Calculated properties

Na₄BeCl₆ (space group #9) was studied in r2SCAN + spin-orbit coupling, where its hole-band spin splitting equals 0.00 meV and its spin splitting ΔCB equals 0.00 meV.
Within r2SCAN + spin-orbit coupling, RbGaO2 (space group Pbca) is found to have a hole-band spin splitting of 0.00 meV, a valence-band linear Rashba/Dresselhaus spin-splitting coefficient of 0.00 eV Å, a spin splitting ΔCB of 0.00 meV and a k-linear conduction-band spin-splitting coefficient of 0.00 eV Å.